Calculated properties

r2SCAN+rVV10 run on clean (0001) surface of ruthenium, band of the skeletal bend at N bonded to two C and two Ru (mixed with the rock of CH3 bonded to N; skeletal bend at N bonded to two C, Ru and Ti; the higher in wavenumber of 2 such; 2 modes per cell) at the reacting site after the step Ti(NMe2)4 → Ti(NMe2)3* + NMe2*, 1.0 nm² surface cell (remark: not checked against measurements; the product may have lower forms) finished: out-of-plane IR intensity per cell = 3.0 km/mol
rev-vdW-DF2 run on Ge(110) covered with hydrogen except at the reacting site, band of the antisymmetric stretch of H bonded to B and Ge (one mode per cell) at the reacting site after the step B2H6(g) → BH3* + BH3(g) (at two bonded surface atoms (bare Ge and bare Ge)), 1.4 nm² surface cell (remark: not checked against measurements; the product may have lower forms) finished: out-of-plane IR intensity per cell = 14 km/mol
rev-vdW-DF2 run on α-cristobalite SiO2(101) with 4.9 single silanols per nm², band of the Mo-C stretch of CH2 bonded to C and Mo (one mode per cell) at the reacting site after the step O-MoCl4* + AlEt3 → O-MoEtCl3* + AlEt2Cl (earlier: MoCl5 binds at O-H and loses Cl as HCl), 1.6 nm² cell (remark: not checked against measurements; the product may have lower forms) finished: out-of-plane IR intensity per cell = 3.4 km/mol
DFT (PBEsol) run on otherwise clean Si(001)-(2×1) surface, band of the Si-H stretch of SiH bonded to two Ge and Si (one mode per cell) at the reacting site after the step SiH2* → SiH* + H* (bridging neighbouring atoms of two dimers in one row (Ge and Ge)), 2.4 nm² surface cell (remark: not checked against measurements; the product may have lower forms) finished: out-of-plane IR intensity per cell = 2.1 km/mol
DFT (PBEsol) run on clean (110) surface of tungsten, band of the W-O stretch of O bonded to C and W (mixed with the symmetric W-C stretch of C bonded to Mo, O and three W; 2 modes per cell) at the reacting site after the step Mo(CO)6 → Mo(CO)5* + CO*, 1.1 nm² surface cell (remark: not checked against measurements; the product may have lower forms) finished: out-of-plane IR intensity per cell = 0.2 km/mol
DFT (PBEsol) run on amorphous InGaZnO4 with 6.9 OH/nm², band of the Si-H stretch of SiH2 bonded to two O (the higher in wavenumber of 2 such; one mode per cell) at the reacting site after the step O-H* + O-SiH2(NHtBu)* → (O)2SiH2* + tBuNH2 (earlier: SiH2(NHtBu)2 binds at O-H and loses NHtBu as tBuNH2), 1.2 nm² surface cell (remark: not checked against measurements; one small patch, and a learned potential made the glass; the product may have lower forms; rough, from few k-points) finished: IR intensity per cell summed over both in-plane directions = 4.2 km/mol
rev-vdW-DF2 run on clean (111) surface of iridium, band of the antisymmetric Ru-C stretch of CH bonded to two C and Ru (mixed with the skeletal bend at CH bonded to two C and Ru; 2 modes per cell) at the reacting site after the step RuCp2 → Ru(C5H5)* + C5H5*, 1.0 nm² surface cell (remark: not checked against measurements; the product may have lower forms) finished: out-of-plane IR intensity per cell = 0.0 km/mol
rev-vdW-DF2 run on aminated monoclinic HfO2(001), with 3.8 bridging NH2 and 3.8 bridging OH per nm², band of the twist of NH2 bonded to two Hf (one mode per cell) at the reacting site after the step N-H* + MoO2Cl2 → N-MoO2Cl* + HCl, 1.1 nm² cell (remark: not checked against measurements; the product may have lower forms) finished: out-of-plane IR intensity per cell = 0.1 km/mol